crystal; symmetry; method; result
VNiPt14; P4/mmm; r2SCAN; "electrons per atom (filled shells, V 3d) 3.7; band centre from the Fermi level (filled shells, V 3d) -2.46 eV; electrons per atom (filled shells, Ni 3d) 8.7; band centre from the Fermi level (filled shells, Ni 3d) -2.10 eV; electrons per atom (filled shells, Pt 5d) 8.9; band centre from the Fermi level (filled shells, Pt 5d) -3.54 eV"
BiGa2IrO8; Cmmm; r2SCAN; "electrons per atom (filled shells, Ga 4p) 0.7; band centre from the valence band top (filled shells, Ga 4p) -4.55 eV; electrons per atom (filled shells, Ir 5d) 6.3; band centre from the valence band top (filled shells, Ir 5d) -4.20 eV; electrons per atom (filled shells, O 2p) 4.9; band centre from the valence band top (filled shells, O 2p) -3.45 eV"
Sm2Te3; Pnma; r²SCAN+rVV10; "electrons per atom (filled shells, Sm 5d) 2.0; electrons per atom (filled shells, Te 5s) 1.7; band centre from the valence band top (filled shells, Te 5s) -10.83 eV; electrons per atom (filled shells, Te 5p) 4.5; band centre from the valence band top (filled shells, Te 5p) -2.42 eV"
monoclinic Ag3Br2Cl6Tl; C2/m; r²SCAN+rVV10; "electrons per atom (filled shells, Tl 6s) 1.1; band centre from the Fermi level (filled shells, Tl 6s) -6.79 eV; electrons per atom (filled shells, Tl 6p) 1.3; electrons per atom (filled shells, Ag 4d) 9.7; band centre from the Fermi level (filled shells, Ag 4d) -3.07 eV; electrons per atom (filled shells, Br 4p) 5.4"
cubic O6PtSe2; Pa-3; r2SCAN; "electrons per atom (filled shells, Pt 5d) 7.4; band centre from the valence band top (filled shells, Pt 5d) -3.96 eV; electrons per atom (filled shells, Se 4p) 2.1; band centre from the valence band top (filled shells, Se 4p) -5.61 eV; electrons per atom (filled shells, O 2p) 4.7; band centre from the valence band top (filled shells, O 2p) -3.78 eV"
SrCe5P6; C2/m; r²SCAN+rVV10; "electrons per atom (filled shells, Ce 5d) 2.0; electrons per atom (filled shells, Ce 4f) 1.1; band centre from the Fermi level (filled shells, Ce 4f) -0.39 eV; electrons per atom (filled shells, P 3p) 3.9; band centre from the Fermi level (filled shells, P 3p) -1.95 eV"
calcite (CCaO3); -; r2SCAN; "electrons per atom (filled shells, C 2p) 1.4; band centre from the valence band top (filled shells, C 2p) -5.83 eV; electrons per atom (filled shells, O 2p) 4.9; band centre from the valence band top (filled shells, O 2p) -2.98 eV"
triclinic O7Ti2V2; P1; r²SCAN+U; "electrons per atom (filled shells, Ti 3d) 1.9; band centre from the valence band top (filled shells, Ti 3d) -5.59 eV; electrons per atom (filled shells, V 3d) 3.2; band centre from the valence band top (filled shells, V 3d) -2.64 eV; electrons per atom (filled shells, O 2p) 4.9; band centre from the valence band top (filled shells, O 2p) -4.99 eV"
La2MnC4; Ibam; r2SCAN; "electrons per atom (filled shells, La 5d) 1.9; band centre from the Fermi level (filled shells, La 5d) -3.12 eV; electrons per atom (filled shells, La 4f) 0.2; band centre from the Fermi level (filled shells, La 4f) -2.36 eV; electrons per atom (filled shells, Mn 3d) 5.6; band centre from the Fermi level (filled shells, Mn 3d) -2.71 eV"
Tl3MnSb2Se6; C2/m; r²SCAN+rVV10; "electrons per atom (filled shells, Tl 6s) 1.8; band centre from the Fermi level (filled shells, Tl 6s) -4.88 eV; electrons per atom (filled shells, Tl 6p) 1.1; electrons per atom (filled shells, Mn 3d) 5.3; band centre from the Fermi level (filled shells, Mn 3d) -3.10 eV; electrons per atom (filled shells, Sb 5s) 1.9"
tetragonal B2Ta2W; P4/mbm; r2SCAN; "electrons per atom (filled shells, Ta 5d) 3.9; band centre from the Fermi level (filled shells, Ta 5d) -3.59 eV; electrons per atom (filled shells, W 5d) 4.9; band centre from the Fermi level (filled shells, W 5d) -3.10 eV; electrons per atom (filled shells, B 2p) 2.6; band centre from the Fermi level (filled shells, B 2p) -4.33 eV"
tetragonal CaCu2O4; I4_1/amd; r2SCAN; "electrons per atom (filled shells, Cu 3d) 9.0; band centre from the valence band top (filled shells, Cu 3d) -2.97 eV; electrons per atom (filled shells, O 2p) 5.1; band centre from the valence band top (filled shells, O 2p) -2.78 eV"
tetragonal CuGa4Rh; I4_1/amd; r2SCAN; "electrons per atom (filled shells, Ga 4p) 2.0; band centre from the Fermi level (filled shells, Ga 4p) -3.70 eV"
monoclinic RhY2Zn2; C2/c; r2SCAN; "electrons per atom (filled shells, Y 4d) 2.3; band centre from the Fermi level (filled shells, Y 4d) -1.94 eV; electrons per atom (filled shells, Rh 4d) 8.5; band centre from the Fermi level (filled shells, Rh 4d) -2.48 eV; electrons per atom (filled shells, Zn 3d) 9.9; band centre from the Fermi level (filled shells, Zn 3d) -7.37 eV"
hexagonal AuBPd3Y; P6/mmm; r2SCAN; "electrons per atom (filled shells, B 2p) 2.4; band centre from the Fermi level (filled shells, B 2p) -4.83 eV"
trigonal Al2Au2CaMg; P-3m1; r2SCAN; "electrons per atom (filled shells, Au 5d) 9.7; band centre from the Fermi level (filled shells, Au 5d) -5.50 eV; electrons per atom (filled shells, Al 3p) 2.9; band centre from the Fermi level (filled shells, Al 3p) -2.99 eV"
Sc2Pt2InAl3; Cm; r2SCAN; "electrons per atom (filled shells, Sc 3d) 1.8; band centre from the Fermi level (filled shells, Sc 3d) -2.02 eV; electrons per atom (filled shells, Pt 5d) 9.0; band centre from the Fermi level (filled shells, Pt 5d) -4.12 eV; electrons per atom (filled shells, In 5s) 1.1; band centre from the Fermi level (filled shells, In 5s) -6.29 eV"
cubic HgS4Y2; Fd-3m; r²SCAN+rVV10; "electrons per atom (filled shells, Y 4d) 1.7; electrons per atom (filled shells, Hg 5d) 9.9; band centre from the valence band top (filled shells, Hg 5d) -6.03 eV; electrons per atom (filled shells, S 3p) 4.8; band centre from the valence band top (filled shells, S 3p) -1.75 eV"
orthorhombic PRu5V2; Pbam; r2SCAN; "electrons per atom (filled shells, V 3d) 3.7; band centre from the Fermi level (filled shells, V 3d) -2.77 eV; electrons per atom (filled shells, Ru 4d) 7.3; band centre from the Fermi level (filled shells, Ru 4d) -3.16 eV; electrons per atom (filled shells, P 3p) 3.4; band centre from the Fermi level (filled shells, P 3p) -5.80 eV"
rhombohedral BaGaIn4Mg2; R-3m; r2SCAN; "electrons per atom (filled shells, Ga 4s) 1.3; band centre from the Fermi level (filled shells, Ga 4s) -5.62 eV; electrons per atom (filled shells, Ga 4p) 2.0; band centre from the Fermi level (filled shells, Ga 4p) -4.05 eV"
orthorhombic Ge2IrPr; Immm; r2SCAN; "electrons per atom (filled shells, Ge 4p) 2.7; band centre from the Fermi level (filled shells, Ge 4p) -3.11 eV"
trigonal B2F2O3Pb; P31m; r2SCAN; "electrons per atom (filled shells, O 2p) 4.9; band centre from the valence band top (filled shells, O 2p) -2.82 eV; electrons per atom (filled shells, F 2p) 5.5; band centre from the valence band top (filled shells, F 2p) -3.79 eV"
tetragonal AgAu3In4La2; P-4m2; r2SCAN; "electrons per atom (filled shells, Au 5d) 9.6; band centre from the Fermi level (filled shells, Au 5d) -4.89 eV; electrons per atom (filled shells, In 5s) 1.2; band centre from the Fermi level (filled shells, In 5s) -5.78 eV; electrons per atom (filled shells, In 5p) 2.3; band centre from the Fermi level (filled shells, In 5p) -2.68 eV"
orthorhombic GaGd4S9Sb; Aea2; r2SCAN; "electrons per atom (filled shells, Gd 5d) 1.8; electrons per atom (filled shells, Gd 4f) 7.1; band centre from the valence band top (filled shells, Gd 4f) -4.21 eV; electrons per atom (filled shells, Ga 4s) 0.9; band centre from the valence band top (filled shells, Ga 4s) -7.41 eV; electrons per atom (filled shells, Ga 4p) 1.7"
monoclinic C6H4N2S4; P2_1/c; r²SCAN+rVV10; "electrons per atom (filled shells, S 3p) 3.8; band centre from the valence band top (filled shells, S 3p) -4.59 eV"
trigonal O6PaTaV; P-31c; r²SCAN+U; "electrons per atom (filled shells, V 3d) 3.4; band centre from the valence band top (filled shells, V 3d) -0.63 eV; electrons per atom (filled shells, O 2p) 4.8; band centre from the valence band top (filled shells, O 2p) -4.35 eV"
orthorhombic BiIn4Sn; Pmma; r2SCAN; "electrons per atom (filled shells, In 5s) 1.3; band centre from the Fermi level (filled shells, In 5s) -4.84 eV; electrons per atom (filled shells, In 5p) 1.7; band centre from the Fermi level (filled shells, In 5p) -3.39 eV; electrons per atom (filled shells, Sn 5s) 1.5; band centre from the Fermi level (filled shells, Sn 5s) -6.79 eV"
Dy4CoCd; F-43m; r2SCAN; "electrons per atom (filled shells, Dy 5d) 2.3; band centre from the Fermi level (filled shells, Dy 5d) -1.38 eV; electrons per atom (filled shells, Co 3d) 8.0; band centre from the Fermi level (filled shells, Co 3d) -1.45 eV; electrons per atom (filled shells, Cd 4d) 9.9; band centre from the Fermi level (filled shells, Cd 4d) -8.91 eV"
tetragonal Ca2CuGa4Ni3; P-4m2; r2SCAN; "electrons per atom (filled shells, Ga 4p) 2.6; band centre from the Fermi level (filled shells, Ga 4p) -2.79 eV"
tetragonal IrTi2V; P4/mmm; r2SCAN; "electrons per atom (filled shells, Ti 3d) 2.9; band centre from the Fermi level (filled shells, Ti 3d) -2.04 eV; electrons per atom (filled shells, V 3d) 3.9; band centre from the Fermi level (filled shells, V 3d) -1.48 eV; electrons per atom (filled shells, Ir 5d) 8.0; band centre from the Fermi level (filled shells, Ir 5d) -3.74 eV"
Y2(CN2)NBr; Cmmm; r2SCAN; "electrons per atom (filled shells, Br 4p) 5.4; band centre from the valence band top (filled shells, Br 4p) -3.64 eV"
orthorhombic GaRuY3; Fmmm; r2SCAN; "electrons per atom (filled shells, Ga 4p) 2.5; band centre from the Fermi level (filled shells, Ga 4p) -2.05 eV"